DFT results

| compound | symmetry | system | theory | result |
|---|---|---|---|---|
| LaPtGe₂ | No. 63 | +3.6% [010] uniaxial strain | vdW-DF-cx | density of states N(E) averaged over approximately E_F ± 0.2 eV 0.372 states/eV per atom |
| In₂TiN₃ | No. 65 | - | DFT-PBEsol | min. optical phonon freq. at Γ (imag. as negative) -126.1 cm^-1 |
| NbSeSH | No. 160 | -3% [112̄0] uniaxial strain | rVV10 | reciprocal of the direction-averaged inverse hole effective mass 0.814 m₀; E_strained − E_unstrained 8.865 meV/atom; uniaxial normal stress (compression negative) -5.960 GPa |
| TaTiCoIn | No. 99 | - | DFT-PBEsol | computed bandgap 0.00 eV |